DFT results

RPBE//rev-vdW-DF2 run on CHCOH on Ir(100) (remark: the same calculation in rev-vdW-DF2 missed its lab check) finished: adsorption energy (negative if bound) = -3.50 eV, formation energy (against CH4(g), H2O(g) and H2(g)) = 2.14 eV
RPBE//rev-vdW-DF2 run on CH3 adsorbed on Ru(0001) precovered with 1.3 dmbd per nm², 1.59 nm² cell, dmbd: 2,3-dimethylbutadiene (remark: the same calculation in rev-vdW-DF2 missed its lab check on clean surfaces) finished: adsorption energy (negative if bound) = -1.63 eV